Calculated properties

reduced-density amorphous InGaZnO4 (ρ = 5.53 g cm⁻³), O atom (of a hydroxyl; neighbours In at 2.15 Å (which has 6 O), In at 2.19 Å (6 O), In at 2.48 Å (6 O); H at 0.964 Å; 0.96 Å from the defect) at interstitial H (charge +1; as a hydroxyl; nearest metals In at 2.6 Å, Zn at 2.7 Å, In at 2.8 Å, Ga at 3.0 Å and In at 3.1 Å), broadening = 1 eV, energy calibrated to expt. ZnO peak / r²SCAN with a full core hole (remark: such values missed their lab check; a learned potential made the glass) / O K-edge onset energy (σ = 0.25 Mb) 532.93 eV / spectral centroid E_c of the oxygen K-edge absorption in the range 528 to 548 eV 539.40 eV / E_peak (O K-edge XAS, peak 1 of 2) 534.9 eV / energy of the 2nd of 2 peaks in the O K-edge XANES 541.4 eV
amorphous In-Ga-Zn oxide (In:Ga:Zn = 2:1:2), 13 O atoms (those within 4 Å of the defect) at an O vacancy (charge +2; the missing O was bonded to 2 In and 1 Ga; nearest metals Ga at 2.0 Å, In at 2.2 Å, In at 2.5 Å, Ga at 3.3 Å and Zn at 3.6 Å) / DFT-r2SCAN (remark: not checked against measurements; a learned potential made the glass; includes a lasting rearrangement of the glass; without the cell's charged background, about 0.2 eV higher per unit of positive charge) / average initial-state O 1s BE shift vs. the same atoms in the defect-free cell 0.19 eV
wet-etch cleavage of the Si-C bond of SiF3-C6H5 by F⁻ in water (cluster stand-in for an as-deposited or plasma-exposed low-k film), 3 additional explicit water molecules, 1 M etchant, associative mechanism / r²SCAN-D4/SMD//B3LYP-D4 (remark: this method missed its lab check) / Gibbs free energy of the first intermediate (adduct) relative to the separated reactants at 25 °C -18.6 kJ/mol / Gibbs free energy change ΔG on going from the separated reactants to the second TS (Si–O bond formation) at 25 °C 2.5 kJ/mol / Gibbs free energy of the second intermediate (adduct) relative to the separated reactants at 25 °C -3.5 kJ/mol / relative free energy of the third TS with respect to the separated reactants, Si-C scission and H transfer at 25 °C 79.6 kJ/mol / Gibbs free energy of the product complex relative to the separated reactants at 25 °C -120.5 kJ/mol
monoclinic zirconia in P21/c, defect pair of gallium replacing zirconium and germanium replacing zirconium (GaZr–GeZr), charge 0, spin 1/2, about C1 symmetry, nucleus: O with 1 Ge at 1.88 Å and 1 Zr at 2.37 Å, with the most spin / DFT-HSE06 (remark: a lower, rearranged state exists) / p contribution to the site's PAW-sphere spin magnetisation 0.507 electrons
2H-aluminum nitride, ruthenium replacing aluminum (RuAl), charge -1, spin 1, about C3v symmetry, nucleus: Al with 4 N at 1.85 to 1.92 Å, 2.92 Å from the atom with the most spin, mean of 3 alike / PBEsol on HSE06 geometries (remark: the ground state is unsure; the sign means little, as η is near 1) / aluminum-27 nuclear quadrupole coupling eQV_zz/h -1.98 MHz
amorphous HfO2 surface at a coverage of 6.7 OH per nm², surface O atom (bonded to Hf, and to Zr of the adsorbate; level with the adsorbate-free surface's top heavy atom) beside the adsorbed product of the step O-H* + ZrCl4 → O-ZrCl3* + HCl, at a coverage of 0.84/nm² / r²SCAN on r²SCAN+rVV10 geometries (remark: one small patch, and a learned potential made the glass; the product may have lower forms) / Bader charge on O in the ground state -1.19 e / final-state Bader charge of O, including the core-hole charge -0.73 e
GaN (0001) bearing three Cl atoms for each four Ga atoms of the top layer, one impact of a neutral 35 eV Ar atom, normal incidence, aimed 0.1 Å from the highest atom (Cl), path passing 0.13 Å from Cl 2.1 Å above the top and 0.40 Å from Ga at the top, slab at 0 K / r²SCAN molecular dynamics (remark: one trajectory, not a mean) / kinetic energy of the remaining atoms at the end of the simulation (540 fs) 10.84 eV / potential energy change at the end of the simulation (540 fs) 11.09 eV / energy lost to the surrounding solid (modeled as damping) by the end of the simulation at 540 fs 11.31 eV
gaseous Ti(NH2)3(NMe2), name: triamido(dimethylamido)titanium / G0W0@ωB97X-D3(BJ)//ωB97X-D3(BJ) (remark: not checked against measurements) / vertical ionization energy from occupied level 7 (counted from the HOMO, degenerate levels as one) 13.8 eV / vertical ionization energy from occupied level 8 (counted from the HOMO, degenerate levels as one) 15.0 eV / vertical ionization energy from occupied level 9 (counted from the HOMO, degenerate levels as one) 15.3 eV / vertical ionization energy from occupied level 10 (counted from the HOMO, degenerate levels as one) 15.6 eV / vertical ionization energy from occupied level 11 (counted from the HOMO, degenerate levels as one) 19.7 eV / vertical ionization energy from occupied level 12 (counted from the HOMO, degenerate levels as one) 22.7 eV